Simulation summary

AlGaN2 (space group P3m1), 4 + 4 superlattice; HSE; calculated bandgap: 3.76 eV
Mg2LaYSc2Pt4 (space group C222); HSE; calculated bandgap: 0.00 eV
L12 TiIr3 (space group Pm-3m), (001) in-plane biaxial strain of -1%; HSE; calculated bandgap: 0.00 eV
pyrite-type SiP2 (space group Pa-3); HSE12s; calculated bandgap: 0.00 eV [expt.: SiP2 (phase not stated): band gap = 2.0 eV]